| formula | case | method | remark | result |
|---|---|---|---|---|
| InGaZnO4 with an amorphous structure | O atom (bonded to 3 In; 2.87 Å from the defect) at interstitial H (charge -1; as H on metal; nearest metals Zn at 1.6 Å, In at 2.0 Å, Zn at 2.5 Å, Zn at 2.5 Å and Ga at 3.0 Å) | LAK on r²SCAN geometries | such values missed their lab check; a learned potential made the glass; usually not the lowest form at this charge | quadrupole coupling C_Q of ¹⁷O 3.10 MHz |
| In2O3 with an amorphous structure | O atom (bonded to 5 In; to 4 In without the defect; 2.76 Å from the defect) at an O vacancy holding one H (charge +1; as H on metal; the missing O was bonded to 3 In; nearest metals In at 1.9 Å, In at 2.3 Å, In at 2.4 Å, In at 3.4 Å and In at 4.0 Å) | HSE06 on r²SCAN geometries | such values missed their lab check; a learned potential made the glass | quadrupole coupling C_Q of ¹⁷O -1.08 MHz |
| amorphous In-Ga-Zn oxide (In:Ga:Zn = 2:2:1) | O atom (bonded to 3 In and 1 Zn at 2.04 to 2.37 Å), defect-free, quenched sample 6 | DFT (r2SCAN) | such values missed their lab check; a learned potential made the glass | quadrupole coupling C_Q of ¹⁷O -5.06 MHz; field-gradient asymmetry η 0.65 |
| amorphous oxide with a metal composition of In:Ga:Zn = 5:1:6 | O atom (neighbours Ga at 1.98 Å (which has 4 O), Zn at 2.05 Å (4 O), In at 2.16 Å (5 O), In at 2.18 Å (5 O); 2.38 Å from the defect) at an O vacancy holding one H (charge +1; as H on metal; the missing O was bonded to 1 In, 1 Ga and 2 Zn; nearest metals Ga at 1.8 Å, Zn at 2.0 Å, In at 2.1 Å, Zn at 2.7 Å and Zn at 3.0 Å) | HSE06 on r²SCAN geometries | such values missed their lab check; a learned potential made the glass | quadrupole coupling C_Q of ¹⁷O -1.78 MHz; field-gradient asymmetry η 0.66 |